First-principles data

1. gas-phase reaction Ni(thd)2 → Ni(thd) + thd, thd: 2,2,6,6-tetramethyl-3,5-heptanedionato: PBE0-D3(BJ) (remark: a ground state's spin is unsure) Ni-O distance to the leaving ligand in the reactant 1.852 Å, total Wiberg-Mayer bond order to the leaving ligand 0.74, Bader charge on the leaving ligand in the reactant -0.59 e, electronic dissociation energy to unrelaxed fragments 457 kJ/mol